r²SCAN+rVV10 predicts that sulfur incorporated on the phosphorus sublattice (S_P) (3-fold site) in Y₂Ni₁₂P₇ (P-6) (on 1 of 14 sublattice sites) has a substitution energy E_sub of 0.40 eV. r²SCAN gives sulfur incorporated on the oxygen sublattice (S_O) in Cs₂OsO₂F₄ (I4/mmm) (on 1 of 8 sublattice sites) a substitution energy E_sub of 2.36 eV. r²SCAN gives calcium incorporated on the titanium sublattice (Ca_Ti) in A15 Ti₃Au (on 1 of 24 sublattice sites) a substitution energy E_sub of 2.37 eV. optB86b-vdW predicts that bismuth incorporated on the vanadium sublattice (Bi_V) in palmierite-type Sr₃V₂O₈ (on 1 of 4 sublattice sites) (remark: doubtful: it includes the strain energy of another functional's geometry) has a substitution energy E_sub of 8.19 eV. r²SCAN predicts that Se substituting for Bi in a sheet of CuZnBi (1 in 8) has a substitution energy E_sub of -0.68 eV. r²SCAN gives nitrogen incorporated on the oxygen sublattice (N_O) (site 3 of 3) in Y₂ZrO₅ (C2/c) (on 1 of 20 sublattice sites) a substitution energy E_sub of 5.40 eV. optB88-vdW predicts that vanadium incorporated on the titanium sublattice (14-fold site) in Ti₁₀Sn₇ (P-31m) (on 1 of 20 sublattice sites) (remark: doubtful: it includes the strain energy of another functional's geometry) has a substitution energy E_sub of 0.68 eV. PBEsol gives sodium incorporated on the silver sublattice (Na_Ag) in β-AgAlO₂ (on 1 of 8 sublattice sites) a substitution energy E_sub of -2.89 eV.